Computed values

Q: What does rVV10 give for monoclinic NbWSe₄ [Cm]?
A: The bulk modulus B is 52 GPa.

Q: What does HSE06 give for orthorhombic CoAuIn [Imma]?
A: The bulk modulus B is 117 GPa.

Q: What does PBEsol give for tetragonal MgTl₂SiSe₄ [I4̄2m]?
A: The bulk modulus B is 31 GPa.

Task: estimate the PBEsol result for ZrTiCu [P4/mmm].
Answer: bulk modulus B 126 GPa

Task: estimate the PET-OMat-S (machine-learned potential) result for orthorhombic Ta₂NbTiN₄ [Pmm2].
Answer: bulk modulus B 310 GPa

Task: estimate the Stillinger-Weber (force field) result for rhombohedral CdHg₂S₂Se [R3m].
Answer: bulk modulus B 62 GPa

Q: What does HSE06 give for cubic Co₃AgC [Pm3̄m] (remark: doubtful)?
A: The bulk modulus B is 168 GPa.

In the lab, CaSiO3 (Pm-3m) shows a bulk modulus of 232 GPa (perovskite, X-ray diffraction compression).
Q: What does AFQMC give for cubic calcium metasilicate perovskite [Pm3̄m]?
A: The bulk modulus B is 242 GPa.